Crystal, Case, Functional, Remark, Result
"rearranged form of fluorinated wurtzite ZnO(10-10), with F", "recoil ejection of O from the surface, kick along the outward normal to the O atom, which has 4 O-Zn bonds to the surface and lies 1.75 Å below the highest atom, 1.34 nm² cell at 0 K, one trajectory after a recoil of 7.915 eV", r²SCAN molecular dynamics, -, oxygen height increase Δh at 73.95 fs 3.54 Å; oxygen height increase Δh at 94.95 fs 4.03 Å
reconstructed F-terminated amorphous Al2O3, "recoil ejection of O from the surface, kick along the outward normal to the O atom, which has 2 O-Al bonds to the surface and lies 2.28 Å below the highest atom, 1.11 nm² cell at 0 K, one trajectory after a recoil of 10.96 eV", r²SCAN molecular dynamics, a learned potential made the glass, oxygen height increase Δh at 4.78 fs 0.54 Å; oxygen height increase Δh at 10.21 fs 1.07 Å; oxygen height increase Δh at 15.92 fs 1.50 Å; oxygen height increase Δh at 25.48 fs 2.02 Å; oxygen height increase Δh at 38.09 fs 2.52 Å; oxygen height increase Δh at 57.62 fs 3.04 Å
"aminated m-HfO2(001) (μ-NH2: 3.8 per nm², μ-OH: 3.8 per nm²)", "recoil ejection of O from the surface, kick along the outward normal to the O atom, which has 2 O-Hf bonds to the surface and lies 1.25 Å below the highest atom, 1.06 nm² cell at 0 K, one trajectory after a recoil of 11.03 eV", r²SCAN molecular dynamics, -, oxygen height increase Δh at 4.78 fs 0.54 Å; oxygen height increase Δh at 10.22 fs 1.07 Å; oxygen height increase Δh at 15.69 fs 1.51 Å; oxygen height increase Δh at 23.75 fs 2.04 Å; oxygen height increase Δh at 32.74 fs 2.54 Å; oxygen height increase Δh at 43.24 fs 3.04 Å